Relaxed structures from a DFT study of an N vacancy near the interface of Si3N4 on the polar faces of Al0.25Ga0.75N

They can include metastable forms and reference structures, such as a clean host or a free molecule. Learned potentials proposed many of the starting structures, and made any amorphous part.

A reaction's end (Al20Ga55H23N145Si50, charge +1), relaxed in r2SCAN:
293
Lattice="11.4786 0 0 -0.4415 11.4701 0 -0.3003 -0.2072 23.7841" pbc="T T T"
H 7.214 10.358 0.004
N 10.184 1.224 0.468
N 0.021 6.648 0.527
N 9.168 4.423 0.679
N 6.982 1.996 0.787
N 3.821 2.725 0.832
N 0.736 3.537 0.839
N 6.073 5.036 0.762
N 2.104 8.907 0.834
N 10.546 9.723 0.763
N 4.291 11.087 0.775
N 1.623 0.43 0.949
N 8.245 7.376 0.862
N 5.209 8.053 0.895
N 3.08 5.816 0.974
N 7.444 10.441 0.985
Ga 8.734 2.514 1.231
Ga 10.076 7.902 1.2
Al 0.39 1.691 1.345
Ga 1.769 7.061 1.347
Al 9.223 10.996 1.276
Ga 6.517 0.295 1.418
Ga 3.35 0.903 1.426
Ga 5.675 3.201 1.388
Ga 10.939 4.887 1.385
Ga 7.818 5.58 1.427
Al 4.752 6.279 1.441
Al 0.82 10.2 1.394
Ga 2.565 4.096 1.453
Ga 6.953 8.653 1.507
Ga 3.878 9.343 1.49
N 10.017 7.92 3.159
N 9.2 10.973 3.2
N 0.348 1.767 3.264
N 8.786 2.544 3.252
N 10.965 4.883 3.328
N 0.842 10.074 3.312
N 6.508 0.223 3.366
N 3.48 0.957 3.376
N 5.654 3.33 3.351
N 2.572 4.053 3.404
N 7.822 5.56 3.356
N 4.817 6.334 3.365
N 1.698 7.108 3.396
N 6.911 8.637 3.42
N 3.865 9.321 3.421
Ga -0.124 6.71 3.8
Ga 1.676 0.447 3.902
Ga 10.085 1.263 3.927
Ga 6.992 2.028 3.919
Ga 9.201 4.308 3.949
Al 3.041 5.818 3.911
Ga 8.289 7.37 3.923
Ga 10.511 9.69 3.876
Ga 7.436 10.451 3.944
Ga 3.903 2.75 3.982
Ga 0.81 3.519 3.962
Al 6.086 5.061 3.962
Al 5.194 8.085 3.999
Al 2.111 8.855 3.998
Ga 4.33 11.147 4.025
H 10.914 7.108 5.407
N 6.149 5.029 5.849
N 3.08 5.798 5.84
N 10.51 9.724 5.84
N 1.71 0.415 5.881
N 10.098 1.249 5.884
N 7.003 1.963 5.894
N 3.919 2.727 5.926
N 0.827 3.454 5.915
N 9.319 4.337 5.907
N 8.271 7.38 5.871
N 5.172 8.125 5.882
N 2.136 8.791 5.907
N 7.411 10.464 5.902
N 4.365 11.115 5.978
H 0.56 5.974 6.385
Al 6.542 0.218 6.523
Ga 8.765 2.507 6.515
Ga 5.684 3.253 6.534
Ga 2.604 4.016 6.529
Ga 7.901 5.563 6.496
Ga 4.837 6.301 6.516
Ga 9.958 8.026 6.485
Ga 6.933 8.668 6.496
Al 3.888 9.361 6.525
Ga 9.181 10.962 6.536
Ga 3.459 0.948 6.564
Ga 0.405 1.67 6.56
Al 11.05 4.603 6.621
Al 1.909 7.035 6.575
Ga 0.823 10.119 6.551
N 6.542 0.209 8.426
N 7.842 5.542 8.426
N 1.763 7.085 8.419
N 10.129 7.878 8.394
N 6.953 8.618 8.437
N 3.928 9.318 8.409
N 3.428 0.987 8.525
N 0.427 1.675 8.53
N 8.766 2.492 8.452
N 5.642 3.275 8.49
N 2.624 3.989 8.489
N 11.001 4.744 8.468
N 4.847 6.303 8.474
N 0.853 10.171 8.516
N 9.216 10.902 8.484
Ga -0.018 6.577 9.015
Ga 8.32 7.346 9.005
Al 5.23 8.081 9.035
Ga 10.095 1.223 9.119
Ga 6.987 1.987 9.098
Al 3.914 2.738 9.111
Ga 9.194 4.293 9.055
Al 6.122 5.02 9.057
Ga 3.054 5.783 9.121
Ga 2.17 8.857 9.137
Ga 7.43 10.403 9.087
Ga 4.319 11.125 9.07
Al 1.728 0.433 9.177
Ga 0.873 3.476 9.173
Ga 10.569 9.684 9.184
N 6.141 4.992 10.946
N -0.009 6.634 10.933
N 8.359 7.376 10.906
N 5.219 8.078 10.916
N 3.914 2.752 11.007
N 9.2 4.303 10.964
N 7.436 10.404 11.043
N 4.272 11.039 11.006
N 1.692 0.438 11.094
N 10.075 1.285 11.057
N 7.049 1.972 11.063
N 2.979 5.826 11.051
N 2.191 8.798 11.088
N 0.831 3.477 11.153
N 10.564 9.741 11.192
Ga 10.976 4.857 11.533
Ga 6.471 0.161 11.597
Al 8.793 2.568 11.591
Ga 5.68 3.22 11.643
Ga 7.869 5.616 11.59
Ga 4.798 6.264 11.569
Ga 10.109 7.89 11.604
Ga 6.993 8.588 11.562
Al 3.941 9.26 11.619
Ga 3.481 0.955 11.72
Al 0.359 1.685 11.671
Al 1.679 7.06 11.679
Ga 2.62 4.041 11.803
Ga 9.134 11.015 11.764
Ga 0.952 10.105 11.88
H 0.227 1.474 13.243
H 3.695 1.107 13.292
N 6.101 0.012 13.426
N 8.951 2.941 13.39
N 6.987 8.278 13.445
N 10.802 5.199 13.452
N 8.084 5.77 13.498
N 5.021 6.106 13.46
N 1.4 7.147 13.545
N 10 7.816 13.492
N 4.065 8.691 13.558
N 5.586 3.138 13.732
N 2.964 4.275 13.665
N 9.031 -0.011 13.801
N 1.575 9.826 13.814
H 6.559 3.39 13.947
H -0.008 4.532 13.876
Si 9.155 4.563 13.938
Si 8.403 7.416 14.009
Si 5.497 7.617 14.048
H 4.267 9.623 13.957
Si -0.207 6.839 14.119
Si 4.566 4.654 14.222
H 0.453 2.645 14.303
Si 2.388 8.339 14.319
H 9.331 10.966 14.357
Si 5.623 1.344 14.463
Si 6.966 11.179 14.487
Si 8.851 1.718 14.571
N 0.558 3.389 15.003
Si 2.179 3.897 15.127
Si 0.9 10.604 15.109
N 7.274 1.38 15.152
N 1.533 0.806 15.377
N 10.675 10.649 15.531
N 9.209 4.32 15.605
N 3.378 2.739 15.713
N 8.47 7.859 15.712
N 4.667 0.467 15.773
N 10.104 1.836 15.772
N 5.695 7.655 15.757
N 6.594 10.175 15.79
N -0.378 6.793 15.868
Si 10.623 3.458 16.031
N 4.717 4.838 15.951
N 2.812 8.046 16.006
Si -0.092 0.808 16.139
Si 3.03 1.178 16.146
H 9.047 5.113 16.212
N 1.955 5.255 16.247
Si 7.041 8.588 16.299
Si 9.81 7.585 16.75
Si 4.375 7.93 16.749
N 1.287 10.021 16.748
Si 4.544 3.348 16.846
Si 5.273 10.864 16.782
H 6.435 2.074 16.936
Si 0.505 5.753 17.006
Si 3.447 5.397 17.056
Si -0.363 10.198 17.151
N 4.248 9.576 17.387
N 11.079 4.211 17.471
Si 2.512 9.167 17.453
N 5.704 2.371 17.588
H 6.812 6.044 17.691
N 2.597 1.352 17.793
N 10.301 8.917 17.794
N -0.141 0.315 17.863
N 9.4 6.434 17.94
N 6.855 0.122 18.034
N 4.057 6.705 17.955
N 7.086 8.768 18.011
N 3.495 4.008 18.058
H 2.035 0.617 18.195
N 0.609 6.749 18.442
H 8.752 2.141 18.49
Si 7.929 5.993 18.647
Si 7.374 10.361 18.737
Si 2.669 2.735 18.793
Si 10.064 3.888 18.91
Si 5.921 1.279 19.014
N 9.643 2.207 18.977
N 8.356 4.431 19.2
Si 10.569 6.514 19.222
N 2.108 8.854 19.191
Si 10.361 0.686 19.273
N 8.979 10.672 19.362
Si 10.112 9.299 19.496
Si 6.5 8.128 19.573
Si 4.274 6.282 19.677
N 4.978 -0.058 19.815
N 1.294 3.03 19.824
Si 1.607 7.272 19.792
N 10.931 4.982 19.935
N 3.803 2.31 19.987
N 5.425 4.909 20.024
N 2.565 5.864 20.132
N 7.498 6.865 20.101
N 4.892 7.928 20.129
N 6.397 2.481 20.238
N 9.903 7.773 20.169
N 6.637 9.757 20.174
Si 7.107 4.05 20.293
N 2.139 0.323 20.369
Si 1.716 10.068 20.436
Si 1.128 4.658 20.466
N -0.029 9.892 20.457
Si 4.891 3.376 20.612
Si 3.771 0.748 20.651
Si 4.781 9.74 20.657
Si 1.123 1.601 20.908
N 10.982 0.943 20.997
H -0.39 10.706 20.971
Si 8.694 7.381 21.314
N 0.707 7.376 21.416
H 0.166 8.241 21.372
N 3.135 9.88 21.534
Si 7.261 10.098 21.769
N 8.363 0.29 22.01
N 7.341 4.33 22.037
N 0.777 4.836 22.184
N 9.544 6.037 22.212
N 8.21 8.753 22.173
H 7.554 0.838 22.327
N 4.066 0.949 22.334
N 4.499 3.657 22.269
N 5.53 10.153 22.266
Si 9.799 1.271 22.358
N 1.657 2.3 22.4
N 10.101 3.05 22.374
H 5.464 6.155 22.393
Si -0.166 6.247 22.482
Si 8.952 4.416 22.68
Si 5.755 4.762 22.788
Si 4.044 10.833 22.806
Si 3.415 2.421 22.892
Si 0.362 3.359 22.892
H 10.219 9.54 23.522
H 7.841 7.31 23.636
H 1.883 8.677 23.596
H 4.927 7.905 23.658

A reaction's end (Al20Ga55H23N145Si50, charge +1), relaxed in r2SCAN:
293
Lattice="11.4786 0 0 -0.4415 11.4701 0 -0.3003 -0.2072 23.7841" pbc="T T T"
H 7.266 10.335 0.012
N 10.198 1.208 0.469
N 0.045 6.637 0.527
N 9.177 4.41 0.675
N 6.991 1.987 0.779
N 3.836 2.72 0.828
N 0.757 3.522 0.826
N 6.094 5.032 0.762
N 2.133 8.912 0.818
N 10.567 9.7 0.792
N 4.308 11.087 0.772
N 1.641 0.426 0.943
N 3.112 5.805 0.948
N 8.298 7.376 0.904
N 5.244 8.048 0.901
N 7.468 10.431 0.997
Ga 8.745 2.496 1.22
Al 0.405 1.683 1.341
Ga 1.808 7.06 1.306
Ga 10.132 7.879 1.27
Al 9.248 10.979 1.295
Ga 6.536 0.285 1.412
Ga 3.367 0.901 1.425
Ga 5.69 3.196 1.385
Ga 2.582 4.094 1.442
Ga 10.957 4.867 1.365
Ga 7.839 5.575 1.433
Al 4.776 6.275 1.44
Al 0.843 10.198 1.393
Ga 6.986 8.643 1.525
Ga 3.909 9.341 1.483
N 8.791 2.505 3.24
N 10.107 7.876 3.245
N 9.227 10.943 3.22
N 0.358 1.757 3.264
N 10.99 4.84 3.287
N 1.77 7.131 3.349
N 0.866 10.083 3.309
N 6.527 0.211 3.363
N 3.495 0.961 3.376
N 5.665 3.327 3.35
N 2.583 4.059 3.396
N 7.83 5.55 3.362
N 4.832 6.334 3.367
N 6.945 8.626 3.439
N 3.902 9.329 3.411
Ga 0.002 6.643 3.815
Ga 1.69 0.453 3.901
Ga 10.099 1.24 3.933
Ga 6.993 2.014 3.92
Ga 0.818 3.514 3.942
Ga 9.201 4.258 3.928
Al 3.056 5.826 3.904
Ga 10.551 9.669 3.906
Ga 3.91 2.757 3.979
Al 6.091 5.059 3.966
Ga 8.322 7.369 3.962
Al 5.217 8.086 4.005
Al 2.148 8.881 3.981
Ga 7.454 10.445 3.96
Ga 4.347 11.152 4.025
H 9.645 6.053 4.764
H 10.22 6.246 5.23
N 2.981 5.849 5.836
N 1.698 0.462 5.88
N 10.095 1.222 5.89
N 6.968 1.951 5.895
N 3.89 2.758 5.924
N 0.779 3.534 5.907
N 9.222 4.238 5.914
N 6.102 5.048 5.854
N 8.327 7.392 5.928
N 5.186 8.134 5.887
N 2.166 8.868 5.884
N 10.541 9.672 5.866
N 7.416 10.463 5.916
N 4.363 11.133 5.978
Al 6.535 0.212 6.532
Ga 8.728 2.452 6.529
Ga 5.664 3.261 6.534
Ga 2.571 4.052 6.527
Ga 7.862 5.561 6.504
Ga 4.777 6.326 6.516
Al 1.769 7.133 6.495
Ga 6.962 8.662 6.517
Al 3.899 9.377 6.524
Ga 0.833 10.158 6.55
Ga 9.197 10.921 6.547
Ga 3.454 0.97 6.562
Ga 0.385 1.707 6.56
Al 10.927 4.609 6.596
Ga 10.107 7.937 6.566
N 6.529 0.212 8.434
N 10.981 4.778 8.434
N 7.818 5.552 8.432
N 1.71 7.092 8.364
N 3.912 9.326 8.409
N 3.417 1.001 8.522
N 0.411 1.697 8.526
N 8.748 2.49 8.465
N 5.626 3.283 8.489
N 2.604 4.004 8.482
N 4.817 6.315 8.471
N 10.101 7.913 8.485
N 6.934 8.629 8.455
N 0.84 10.191 8.517
N 9.207 10.91 8.494
Ga -0.047 6.601 9.031
Ga 8.297 7.358 9.023
Al 5.212 8.091 9.037
Ga 10.081 1.229 9.125
Ga 6.966 1.991 9.105
Al 3.896 2.753 9.108
Ga 9.168 4.3 9.051
Al 6.096 5.03 9.057
Ga 3.017 5.809 9.095
Ga 2.147 8.863 9.12
Ga 7.42 10.41 9.097
Ga 4.303 11.133 9.072
Al 1.716 0.452 9.175
Ga 0.852 3.499 9.159
Ga 10.558 9.706 9.211
N 6.122 4.999 10.945
N -0.021 6.635 10.944
N 8.338 7.378 10.924
N 5.204 8.085 10.917
N 3.897 2.762 11.003
N 9.187 4.309 10.96
N 2.958 5.839 11.034
N 4.256 11.046 11.008
N 1.679 0.449 11.092
N 10.064 1.291 11.062
N 7.032 1.979 11.068
N 0.813 3.489 11.14
N 2.173 8.801 11.077
N 7.426 10.411 11.051
N 10.554 9.753 11.214
Ga 10.961 4.862 11.538
Ga 6.457 0.165 11.6
Al 8.779 2.574 11.59
Ga 5.662 3.226 11.642
Ga 7.85 5.62 11.595
Ga 4.777 6.272 11.563
Ga 10.093 7.897 11.607
Ga 6.977 8.595 11.569
Al 3.923 9.265 11.615
Ga 3.467 0.965 11.719
Al 0.347 1.697 11.667
Al 1.664 7.067 11.681
Ga 2.603 4.054 11.793
Ga 9.123 11.023 11.777
Ga 0.941 10.114 11.881
H 0.224 1.494 13.241
H 3.686 1.115 13.29
N 6.091 0.013 13.428
N 8.94 2.944 13.391
N 10.79 5.2 13.456
N 8.07 5.769 13.503
N 5.004 6.111 13.454
N 1.39 7.15 13.547
N 9.989 7.815 13.495
N 6.977 8.281 13.45
N 4.054 8.694 13.556
N 5.575 3.141 13.729
N 2.953 4.277 13.659
N 9.023 -0.007 13.805
N 1.571 9.83 13.812
H 6.549 3.394 13.941
H -0.021 4.532 13.879
Si 9.143 4.565 13.943
Si 8.392 7.416 14.011
Si 5.486 7.619 14.047
H 4.256 9.628 13.954
Si -0.216 6.841 14.12
Si 4.555 4.657 14.217
H 0.445 2.648 14.299
Si 2.38 8.341 14.319
H 9.322 10.969 14.361
Si 5.613 1.346 14.462
Si 6.957 11.181 14.488
Si 8.841 1.721 14.573
N 0.55 3.391 15.002
Si 2.173 3.898 15.123
Si 0.895 10.606 15.108
N 7.265 1.383 15.151
N 1.526 0.807 15.375
N 10.669 10.649 15.53
N 9.201 4.319 15.609
N 3.373 2.74 15.707
N 8.463 7.858 15.714
N 4.66 0.467 15.773
N 10.097 1.837 15.771
N 5.687 7.655 15.756
N 6.587 10.175 15.789
N 4.711 4.838 15.946
N -0.384 6.793 15.869
Si 10.617 3.458 16.031
N 2.805 8.046 16.006
Si -0.099 0.808 16.137
Si 3.024 1.179 16.143
H 9.041 5.112 16.217
N 1.951 5.255 16.245
Si 7.034 8.588 16.298
Si 4.369 7.929 16.749
N 1.283 10.022 16.746
Si 4.542 3.347 16.841
Si 9.805 7.585 16.75
Si 5.268 10.864 16.781
H 6.432 2.073 16.931
Si 0.501 5.753 17.005
Si 3.443 5.396 17.054
Si -0.368 10.197 17.15
N 4.243 9.576 17.386
N 11.077 4.21 17.471
Si 2.507 9.167 17.452
N 5.701 2.37 17.584
H 6.81 6.044 17.692
N 2.596 1.352 17.791
N 10.299 8.916 17.794
N -0.143 0.315 17.861
N 9.398 6.433 17.941
N 6.856 0.121 18.032
N 4.053 6.703 17.953
N 7.083 8.766 18.009
N 3.494 4.006 18.055
H 2.032 0.617 18.192
N 0.607 6.748 18.441
H 8.752 2.139 18.493
Si 7.928 5.991 18.648
Si 7.374 10.359 18.735
Si 2.669 2.734 18.791
Si 10.064 3.886 18.909
Si 5.922 1.277 19.01
N 9.643 2.205 18.979
N 8.357 4.428 19.197
Si 10.568 6.512 19.223
N 2.108 8.851 19.189
Si 10.361 0.684 19.272
N 8.979 10.67 19.362
Si 10.112 9.297 19.497
Si 6.501 8.124 19.572
Si 4.274 6.279 19.674
N 4.981 -0.061 19.812
N 1.292 3.027 19.818
Si 1.608 7.269 19.789
N 10.93 4.98 19.935
N 3.803 2.309 19.986
N 5.427 4.906 20.02
N 2.565 5.86 20.128
N 7.499 6.862 20.102
N 4.893 7.924 20.127
N 6.398 2.478 20.233
N 9.902 7.771 20.172
N 6.641 9.753 20.174
Si 7.11 4.045 20.29
N 2.143 0.318 20.363
Si 1.718 10.064 20.434
Si 1.129 4.655 20.461
N -0.027 9.888 20.456
Si 3.775 0.746 20.647
Si 4.893 3.374 20.609
Si 4.783 9.736 20.656
Si 1.128 1.596 20.902
N 10.988 0.937 20.995
H -0.387 10.702 20.97
Si 8.694 7.376 21.318
N 0.709 7.372 21.413
H 0.168 8.238 21.372
N 3.139 9.877 21.533
Si 7.263 10.093 21.77
N 8.369 0.284 22.011
N 7.349 4.323 22.033
N 0.78 4.831 22.18
N 9.547 6.032 22.215
N 8.208 8.746 22.181
H 7.56 0.835 22.324
N 4.074 0.945 22.329
N 4.509 3.654 22.268
N 5.534 10.147 22.264
Si 9.808 1.26 22.358
N 1.669 2.296 22.39
N 10.109 3.04 22.373
H 5.476 6.151 22.393
Si -0.162 6.242 22.48
Si 8.958 4.408 22.677
Si 5.767 4.757 22.787
Si 4.052 10.831 22.803
Si 3.425 2.417 22.887
Si 0.374 3.35 22.883
H 1.914 8.705 23.58
H 10.22 9.489 23.55
H 7.924 7.327 23.676
H 4.973 7.9 23.663

A reaction's end (Al20Ga55H23N145Si50, charge +1), relaxed in r2SCAN:
293
Lattice="11.4786 0 0 -0.4415 11.4701 0 -0.3003 -0.2072 23.7841" pbc="T T T"
H 7.245 10.324 0.011
N 10.191 1.202 0.47
N 0.036 6.624 0.531
N 9.166 4.403 0.67
N 6.984 1.979 0.779
N 3.828 2.71 0.828
N 0.748 3.515 0.83
N 6.086 5.023 0.76
N 2.122 8.896 0.828
N 10.555 9.684 0.803
N 4.299 11.078 0.772
N 1.631 0.412 0.946
N 3.107 5.793 0.933
N 8.284 7.367 0.895
N 5.236 8.04 0.899
N 7.457 10.423 0.994
Ga 8.736 2.491 1.224
Al 0.398 1.674 1.343
Ga 1.8 7.04 1.323
Ga 10.117 7.859 1.274
Al 9.237 10.972 1.289
Ga 6.527 0.278 1.413
Ga 3.357 0.891 1.425
Ga 5.682 3.187 1.384
Ga 2.577 4.087 1.441
Ga 10.941 4.856 1.36
Ga 7.827 5.568 1.427
Al 4.766 6.266 1.434
Al 0.833 10.183 1.399
Ga 6.978 8.635 1.526
Ga 3.9 9.331 1.48
N 8.781 2.51 3.242
N 9.21 10.945 3.216
N 0.352 1.75 3.265
N 5.656 3.319 3.348
N 10.95 4.81 3.29
N 1.748 7.088 3.345
N 10.077 7.838 3.25
N 0.854 10.074 3.316
N 6.519 0.207 3.363
N 3.485 0.951 3.377
N 2.573 4.05 3.396
N 7.819 5.544 3.355
N 4.824 6.328 3.363
N 6.944 8.615 3.439
N 3.899 9.319 3.41
Ga -0.045 6.578 3.822
Ga 1.681 0.444 3.907
Ga 10.089 1.245 3.932
Ga 6.989 2.012 3.918
Ga 9.178 4.276 3.933
Al 3.05 5.816 3.899
Ga 10.511 9.668 3.906
Ga 3.902 2.748 3.978
Ga 0.81 3.504 3.951
Al 6.083 5.052 3.959
Ga 8.317 7.338 3.953
Al 5.217 8.078 4.003
Al 2.154 8.854 3.982
Ga 7.443 10.438 3.959
Ga 4.341 11.146 4.026
H 0.383 8.44 4.766
H 0.256 7.839 5.223
N 6.108 5.04 5.848
N 3.011 5.843 5.84
N 1.69 0.465 5.886
N 10.094 1.237 5.888
N 6.985 1.966 5.894
N 3.89 2.756 5.923
N 0.773 3.561 5.909
N 9.242 4.303 5.886
N 8.32 7.358 5.896
N 5.198 8.134 5.888
N 2.223 8.883 5.915
N 10.502 9.669 5.894
N 7.416 10.465 5.915
N 4.377 11.149 5.979
Al 6.549 0.228 6.531
Ga 8.751 2.495 6.513
Ga 5.665 3.259 6.532
Ga 2.571 4.049 6.527
Al 10.949 4.751 6.53
Ga 7.866 5.556 6.496
Ga 4.809 6.323 6.519
Ga 6.973 8.66 6.506
Al 3.937 9.4 6.538
Ga 3.452 0.97 6.563
Ga 0.38 1.735 6.559
Al 1.909 7.152 6.558
Ga 10.048 7.893 6.565
Ga 0.827 10.161 6.562
Ga 9.192 10.937 6.556
N 6.54 0.224 8.433
N 10.993 4.804 8.403
N 7.825 5.559 8.427
N 1.734 7.103 8.393
N 6.948 8.632 8.446
N 3.933 9.338 8.421
N 3.422 1.006 8.523
N 0.417 1.709 8.524
N 8.759 2.512 8.45
N 5.631 3.289 8.488
N 2.613 4.012 8.481
N 4.83 6.321 8.474
N 10.103 7.915 8.483
N 0.846 10.197 8.525
N 9.209 10.925 8.502
Ga 9.192 4.318 9.036
Ga -0.04 6.609 9.031
Ga 8.302 7.359 9.03
Al 5.227 8.097 9.042
Ga 10.086 1.245 9.12
Ga 6.981 2.005 9.099
Al 3.902 2.758 9.108
Ga 0.848 3.519 9.141
Al 6.108 5.033 9.057
Ga 3.036 5.805 9.111
Ga 2.164 8.884 9.134
Ga 7.426 10.417 9.097
Ga 4.315 11.148 9.078
Al 1.72 0.463 9.176
Ga 10.559 9.712 9.207
N 9.198 4.319 10.95
N 6.131 5.004 10.945
N -0.012 6.646 10.944
N 8.345 7.385 10.928
N 5.213 8.091 10.922
N 3.904 2.769 11.003
N 2.969 5.845 11.043
N 4.264 11.056 11.011
N 1.685 0.458 11.092
N 10.07 1.301 11.057
N 7.041 1.987 11.063
N 0.82 3.501 11.129
N 2.184 8.812 11.085
N 7.431 10.416 11.051
N 10.559 9.76 11.213
Ga 10.969 4.872 11.536
Ga 6.466 0.175 11.599
Al 8.788 2.584 11.585
Ga 5.67 3.232 11.641
Ga 7.861 5.623 11.593
Ga 4.789 6.277 11.568
Ga 10.101 7.905 11.61
Ga 6.985 8.602 11.574
Al 3.934 9.274 11.621
Ga 3.473 0.973 11.72
Al 0.353 1.71 11.66
Al 1.673 7.075 11.683
Ga 2.608 4.058 11.793
Ga 9.129 11.032 11.772
Ga 0.946 10.123 11.883
H 0.232 1.51 13.235
H 3.693 1.122 13.292
N 6.096 0.016 13.426
N 8.944 2.949 13.387
N 10.795 5.204 13.455
N 8.076 5.773 13.501
N 5.01 6.113 13.458
N 1.395 7.154 13.548
N 9.995 7.82 13.497
N 6.981 8.285 13.454
N 4.06 8.698 13.56
N 5.58 3.144 13.729
N 2.956 4.28 13.659
N 9.026 -0.003 13.802
N 1.574 9.833 13.814
H 6.552 3.397 13.944
H -0.015 4.536 13.878
Si 9.149 4.569 13.941
Si 8.397 7.419 14.012
H 4.261 9.63 13.961
Si -0.211 6.844 14.121
Si 5.49 7.622 14.05
Si 4.558 4.659 14.218
H 0.446 2.651 14.296
Si 2.384 8.345 14.321
H 9.325 10.974 14.358
Si 5.615 1.348 14.461
Si 6.96 11.184 14.488
Si 8.844 1.726 14.569
N 0.552 3.394 15.001
Si 2.174 3.9 15.122
Si 0.895 10.606 15.11
N 7.268 1.387 15.151
N 1.526 0.808 15.375
N 10.669 10.649 15.53
N 9.204 4.321 15.607
N 3.374 2.74 15.707
N 8.466 7.859 15.715
N 4.662 0.467 15.771
N 10.099 1.838 15.768
N 5.689 7.656 15.759
N 6.589 10.177 15.789
N 4.712 4.838 15.947
N -0.382 6.793 15.87
Si 10.62 3.459 16.03
N 2.807 8.047 16.007
Si -0.099 0.808 16.137
Si 3.024 1.179 16.142
H 9.042 5.112 16.217
N 1.952 5.256 16.246
Si 7.037 8.59 16.298
N 1.283 10.022 16.748
Si 4.541 3.346 16.842
Si 9.806 7.585 16.751
Si 4.37 7.93 16.751
Si 5.269 10.864 16.78
H 6.432 2.073 16.932
Si 0.502 5.752 17.006
Si 3.443 5.395 17.055
Si -0.368 10.197 17.151
N 4.243 9.577 17.387
N 11.077 4.209 17.471
Si 2.507 9.167 17.453
N 5.7 2.369 17.584
H 6.809 6.044 17.69
N 2.595 1.351 17.789
N 10.3 8.915 17.795
N -0.145 0.315 17.861
N 9.398 6.432 17.941
N 6.855 0.12 18.033
N 4.053 6.703 17.954
N 7.083 8.766 18.01
N 3.493 4.005 18.055
H 2.033 0.615 18.191
N 0.606 6.746 18.443
H 8.746 2.138 18.497
Si 7.926 5.99 18.646
Si 7.372 10.359 18.737
Si 2.667 2.732 18.79
Si 10.061 3.884 18.908
Si 5.919 1.275 19.01
N 9.64 2.204 18.979
N 8.354 4.426 19.195
Si 10.566 6.51 19.224
N 2.106 8.848 19.19
Si 10.358 0.682 19.272
N 8.977 10.669 19.363
Si 10.111 9.295 19.498
Si 6.499 8.123 19.571
Si 4.272 6.277 19.675
N 4.978 -0.064 19.812
N 1.291 3.025 19.819
Si 1.606 7.267 19.792
N 10.928 4.977 19.935
N 3.802 2.305 19.984
N 5.423 4.903 20.021
N 2.563 5.858 20.13
N 7.496 6.86 20.101
N 4.892 7.923 20.127
N 6.396 2.476 20.233
N 9.9 7.768 20.172
N 6.638 9.752 20.174
Si 7.106 4.044 20.288
N 2.14 0.316 20.362
Si 1.716 10.061 20.435
Si 1.126 4.652 20.463
N -0.029 9.885 20.459
Si 3.772 0.742 20.647
Si 4.89 3.37 20.609
Si 4.78 9.734 20.656
Si 1.125 1.593 20.901
N 10.984 0.934 20.995
H -0.389 10.699 20.972
Si 8.691 7.373 21.318
N 0.705 7.368 21.417
H 0.164 8.233 21.375
N 3.135 9.873 21.532
Si 7.26 10.091 21.77
N 8.364 0.281 22.011
N 7.343 4.321 22.03
N 0.775 4.825 22.181
N 9.543 6.027 22.214
N 8.206 8.744 22.18
H 7.557 0.83 22.33
N 4.069 0.94 22.328
N 4.503 3.648 22.267
N 5.53 10.144 22.265
Si 9.803 1.256 22.358
N 1.663 2.289 22.392
N 10.104 3.035 22.373
H 5.469 6.146 22.394
Si -0.167 6.236 22.482
Si 8.952 4.403 22.674
Si 5.759 4.752 22.786
Si 4.047 10.825 22.803
Si 3.419 2.411 22.888
Si 0.368 3.345 22.885
H 1.9 8.683 23.589
H 10.208 9.467 23.561
H 7.909 7.32 23.668
H 4.967 7.893 23.662
